Computed values

wz-Ga₀.₇₅Sc₀.₂₅N with a cation-site Lu concentration of 2.08%, single-domain, fully relaxed Ga₃₅Sc₁₂LuN₄₈ supercell, one special quasi-random structure
functional: PBEsol
remark: not checked against measurements
C11: 281 GPa
C12: 134 GPa
C13: 116 GPa
C33: 247 GPa
C44: 74 GPa

amorphous Si₃N₄ with 4.3×10¹⁴ cm⁻² NH₂ and 4.3×10¹⁴ cm⁻² NH, reaction N-H* + SiCl4 → N-SiCl3* + HCl, simulation cell cross-section 1.16 nm²
functional: ωB97M-V//r2SCAN+rVV10
remark: r2SCAN+rVV10 missed its lab check on barriers; its edge-sharing tetrahedra may be unusually reactive; one patch of a glass that a learned potential made; the slab has a lower form
energy of the transition state with respect to the separated reactants: -0.36 eV

c-Ge (Fd-3m) at a substitutional Sb doping level of 8.1×10²⁰ cm⁻³ (atomic fraction 1.85%), periodic dopants in the neutral charge state, undoped r2SCAN lattice vectors, spin-orbit effects omitted, bottom of the conduction band taken at L
functional: LAK on r2SCAN geometries
remark: not checked against measurements
energy separation of the Γ valley from the lowest conduction band minimum in the undoped crystal: 0.032 eV
doping-induced change in the conduction valley offset EΓ − Ec: 0.017 eV
energy of the Δ valley (0.81 of the way from Γ to X) above the conduction band minimum in the undoped host: 0.300 eV
change from undoped to doped in the band-edge-referenced energy of the conduction valley 0.81 of the way from the zone centre to X: -0.014 eV

AlNi (No. 221), unsupported (110) film with a thickness of 1.82 nm, made, 9 atomic layers thick, top surface covered by an ordered fluorine overlayer at 8.6 atoms nm⁻²
functional: r2SCAN
density of states at the Fermi energy per conductor atom: 0.432 states/(eV atom)

α-quartz SiO₂(0001) with 9.7 geminal OH groups per nm², etch step (*O)2SiF(OH) + HF(g) + H2O(g) → (*O)SiF2(OH) + *OH + H2O(g) (HF breaking the Si-O back bond, with H2O as the proton's relay), 1.44 nm^2 surface supercell
functional: ωB97M-V//r2SCAN+rVV10 with a CCSD(T) cluster correction
remark: not checked against measurements
E_ads of both molecules together before reaction (negative if bound): -0.90 eV
reaction energy from the separated reactants to the separated products: 0.34 eV
energy change from the separated reactants to the products as adsorbed, desorption not included: -0.18 eV

unimolecular decomposition of SnCl(OH)₂(g) to Sn(OH)₂(g) and Cl(g)
functional: PBE0-D3(BJ)//ωB97X-D3(BJ)
remark: not checked against measurements
BDE at 0 K: 1.92 eV

low-density amorphous InGaZnO₄ (5.24 g/cm³), O atom (bonded to 2 Ga and 1 Zn; 3.66 Å from the defect) at an O vacancy holding two H (charge 0; as two H on metals; the missing O was bonded to 2 In and 1 Ga; nearest metals Ga at 1.8 Å, In at 2.3 Å, In at 2.4 Å, Ga at 3.2 Å and Ga at 3.4 Å)
functional: r2SCAN
remark: such values missed their lab check; a learned potential made the glass
¹⁷O quadrupolar coupling constant C_Q: 5.30 MHz
EFG asymmetry parameter η: 0.63

amorphous Ta3N5, reaction Ta-N + H2O → Ta-OH + H-N of one molecule with one Ta-N bond, at one 2.06 Å bond picked for a low transition state, with the attacked Ta bonded to 6 N, and the leaving N to 3 Ta at angles of 103° and 119° to the bond, with the molecule beside it, before it reacts
functional: r2SCAN+rVV10
remark: a learned potential made the glass; other bonds change too
distance between the attacked Ta and the leaving N: 2.11 angstrom
interatomic distance from the attacked Ta center to the O of the reacting molecule: 3.23 angstrom
separation between the incoming molecule's O and the transferred H: 1.00 angstrom
interatomic distance between the departing N and the migrating H: 1.84 angstrom